Computed values

formula; functional; remark; result
CH₃N(CH)CH₂(ads) → CH₃N(C)CH₂(ads) + H(ads) on the Mo(110) surface; harmonic transition-state theory on RPBE//rev-vdW-DF2; -; "log10(kf/s⁻¹) at 200 °C 8.4; log10(kf/s⁻¹) at 300 °C 9.2; log10(kf/s⁻¹) at 400 °C 9.8; common logarithm of the rate constant of the back reaction in s⁻¹ per site, at 300 °C and unit coverages 5.4"
Ru(C₂H₅)Cl(CO)₃* dissociation into RuCl(CO)₃* and C₂H₅* on Ru(0001); harmonic transition-state theory on rev-vdW-DF2; "this method missed its lab check on barriers; a ligand is bound by another atom than usual; only an estimate, as no saddle converged"; "log10(kf/s⁻¹) at 200 °C -0.8; log10(kf/s⁻¹) at 300 °C 1.7; log10(kf/s⁻¹) at 400 °C 3.4"